PBE+D3(BJ) predicts that ordered W0.5Mo0.5SSe [P-6m2] (-3% equibiaxial strain in (0001)) has an energy relative to the unstrained cell of 29.33 meV/atom and a mean in-plane stress, positive in tension of -8.771 GPa. LDA (VWN) gives VSSe [P-6m2] (+2% biaxial strain in the (0001) plane, other dimensions held) a density of states within about 0.2 eV of the Fermi level of 0.863 states/eV per atom, a spin polarisation near the Fermi level of -16.85 % and a largest spin moment on one atom of 0.443 μB. r²SCAN gives RuIr2NbO8 [Cmm2] (remark: doubtful: it includes the strain energy of another functional's geometry) a formation energy of -1.50 eV per atom. PBE+D3 predicts that Au5Bi [R32] has a density of states within about 0.2 eV of the Fermi level of 0.243 states/eV per atom. r²SCAN predicts that Re2TeMoO12 [P4mm] has a calculated band gap of 0.00 eV. PET-OMAD-S+D3(BJ) (machine-learned potential) gives Ba2ZrPbO6 [P4/mmm] (+1.5% equibiaxial strain in (001)) an energy relative to the unstrained cell of 6.145 meV/atom and a mean in-plane stress, positive in tension of 4.277 GPa. PBE+D3(BJ) gives BiSb3SeTe5 [R3m] a calculated smallest direct gap of 0.157 eV. HSE06+D3(BJ) predicts that ordered Hg0.25Zn0.75Se0.5Te0.5 [P3m1] (+3% equibiaxial strain in (0001)) has a calculated band gap of 0.54 eV. GGA-PBE gives Li6CdO4 [P42/nmc] an elastic Debye temperature of 482.2 K. PBEsol+D3(BJ) gives In4PAs3 [Amm2] a volume of 26.7 Å³ per atom. LDA gives ZrHf2SSe5 [P3m1] (+1% uniaxial strain along [0001], other dimensions held) a calculated band gap of 0.32 eV. vdW-DF-cx gives ordered Sc0.5Al0.5N [R-3m] (-1% equibiaxial strain in (11-20)) a hole mass (harmonic mean over directions) of 0.493 m_e, an energy relative to the unstrained cell of 3.355 meV/atom and a mean in-plane stress, positive in tension of -5.545 GPa. SevenNet-l3i5 (machine-learned potential) gives GaVO4 [Cmmm] (remark: without LO-TO splitting) a highest zone-center phonon of 748 cm⁻¹. PET-OMat-S (machine-learned potential) predicts that PtCoNi2B2 [Fmm2] has a formation energy of -0.18 eV per atom. LDA gives Zr2WTiSi4 [Pm] a formation energy of -0.69 eV per atom. PW91 gives aluminum vanadate (AlVO4) [I-4m2] (-0.5% equibiaxial strain in (100)) (remark: doubtful) an electron effective mass of 0.42 electron masses.